Within r2SCAN+rVV10, Y2BrCl5 (Cm) is found to have a volume per atom of 30.7 Å^3/atom. Within r2SCAN+U, MnCoCaO5 (No. 2) is found to have a total magnetic moment per atom of 0.00 μB per atom. SnLiTe2 (No. 166) was studied in DFT (r2SCAN), where its formation enthalpy equals -0.56 eV atom⁻¹. La2SbAs (R-3m) was studied in DFT (r2SCAN), where its mass density equals 6.07 g/cm^3, its formation energy with respect to competing phases equals 17 meV atom⁻¹, its cohesive energy equals 4.99 eV atom⁻¹ and its electronic DOS g(EF) equals 0.05 per eV per atom. beryllium carbonate (BeCO3) (No. 33) was studied in PBE0, where its calculated min. direct gap equals 8.98 eV, its mass density equals 2.16 g/cm^3 and its formation energy with respect to competing phases equals 41 meV atom⁻¹. Within an optimally tuned hybrid (PBE-based, with a spin-orbit correction), Ba3Au2O6 (C2/m) is found to have a calculated Eg^dir − Eg (optimally tuned hybrid) of 0.00 eV. caesium metaborate (CsBO2) (No. 227) was studied in hybrid DFT (HSE06), where its total magnetic moment per atom equals 0.00 μB per atom. Within DFT (r2SCAN), BaLaMgRuO6 (Pc) is found to have a volume per atom of 12.7 Å^3/atom. RbK3Pt2C4 (P63mc) was studied in DFT (r2SCAN), where its formation enthalpy equals -0.14 eV atom⁻¹. Within r2SCAN+rVV10, Rb2PtTe (Cmcm) is found to have a total magnetic moment per atom of 0.00 μB per atom. Na3TiCl6 (P21/c) was studied in DFT (r2SCAN), where its mass density equals 2.39 g/cm^3, its formation energy with respect to competing phases equals 4 meV atom⁻¹ and its cohesive energy equals 3.59 eV atom⁻¹. ZnMnO3 (Pnma) was studied in DFT (PBE), where its volume per atom equals 9.4 Å^3/atom.